Computed values

Q: What does PET-MAD-S 1.6 (machine-learned potential) give for AuIn2 (Fm-3m) (+5.4% shear strain between [001] and [110])?
A: The energy relative to the unstrained cell is 3.606 meV/atom and the shear stress is 0.906 GPa.

Task: estimate the HSE06 hybrid DFT result for Y2Zr6SO (Fm-3m, #225).
Answer: computed band gap 0.00 eV

Task: estimate the HSE06 hybrid DFT result for Rb2SiSb2 (Ibam, #72).
Answer: computed band gap 1.18 eV

Q: What does PET-MAD-S 1.6 (machine-learned potential) give for Mg2Hg3Te5 (I-4m2, #119)?
A: The bulk modulus is 38 GPa.